Compound & Symmetry & Case & Functional & Result \\
\hline
intermetallic AuCuSn₂ & No. 164 & (10-10) surface plane, 11.0-Å-thick slab & PBEsol & mean nearest-neighbour distance 2.644 angstrom; separation of the film's two opposite outermost atomic planes 9.390 angstrom; shortest interatomic contact 2.608 angstrom \\
indium monotelluride (InTe) & No. 187 & isolated sheet, number of layers: 2 & PBE+D3(BJ) & mean nearest-neighbour distance 2.824 angstrom; z_max − z_min of the atomic positions 14.30 angstrom; average interlayer spacing 8.699 angstrom \\
Sr3CrN3 & P63/m & (0001) surface, 10.4 Å film & r2SCAN & mean nearest-neighbour distance 2.111 angstrom; separation of the film's two opposite outermost atomic planes 7.796 angstrom; shortest interatomic contact 1.728 angstrom \\
titanium tantalum silicide (TiTaSi₄) & No. 22 & (110) surface plane, 6.2-Å-thick slab & r2SCAN & mean nearest-neighbour distance 2.437 angstrom; separation of the film's two opposite outermost atomic planes 5.637 angstrom; shortest interatomic contact 2.367 angstrom \\